Calculated properties

| Crystal | Theory | Remark | Result |
|---|---|---|---|
| the gas-phase reaction [AlEt3]2 → 2 AlEt3 | ωB97M-V//PBE0-D3(BJ) | - | ΔH_298K of dissociation 96.1 kJ mol⁻¹; reaction free energy at 298 K and 1 bar 30 kJ mol⁻¹; reaction free energy at 500 K and 1 bar -12 kJ mol⁻¹; reaction free energy at 700 K and 1 bar -52 kJ mol⁻¹ |
| the gas-phase reaction [BHCl2]2 → 2 BHCl2 | PBE0-D3(BJ) | not checked against measurements | ΔH_298K of dissociation 29.5 kJ mol⁻¹; entropy change of the reaction at 298 K and 1 bar 183 J/(mol K) |